Calculated properties

transition-state theory on rev-vdW-DF2//r²SCAN+rVV10 run on amorphous SiO2 with an OH density of 4.1 per nm², holding the product of O-H* + MoOF4 → O-MoOF3* + HF, reaction MoOF3* + H2 → MoHF3(OH)*, cell footprint 1.45 nm², gas pressure set to 10 Pa (remark: not checked against measurements; one patch of a glass that a learned potential made; the product can fall back, so it assumes a further step that takes 1 s; the slab has a lower form; with estimated vibrations) finished: log10 of the net rate per site in s⁻¹ at 150 °C, ignoring competing reactions = -28.0, log10 of the net rate per site in s⁻¹ at 250 °C, ignoring competing reactions = -24.9, log10 of the net rate per site in s⁻¹ at 350 °C, ignoring competing reactions = -22.8, log10 of the net rate per site in s⁻¹ at 450 °C, ignoring competing reactions = -21.3